DFT results

Zr3CN2 (P-3m1, #164) | GGA-PBE (remark: doubtful) | mean distance to the nearest neighbour: 2.301 Å | lattice constant c: 8.016 Å
MgZnO2 (P-4m2, #115), -2.4% biaxial strain in the (110) plane, other dimensions held | GGA-PBE | mean distance to the nearest neighbour: 1.960 Å | shortest distance from Zn to its first shell of neighbours: 1.976 Å | longest distance from Zn to its first shell of neighbours: 1.976 Å
Zr4Al2SbP (Pm, #6), +3% biaxial strain in the (001) plane, other dimensions held | GGA-PBEsol | mean distance to the nearest neighbour: 2.729 Å | shortest distance from P to its first shell of neighbours: 2.586 Å | longest distance from P to its first shell of neighbours: 3.031 Å
InSc3N4 (Pmn2_1, #31), on the lattice of InGa3N4 | GGA-PBEsol | mean distance to the nearest neighbour: 1.983 Å | mean distance from the Sc site to its 4 nearest neighbours: 1.983 Å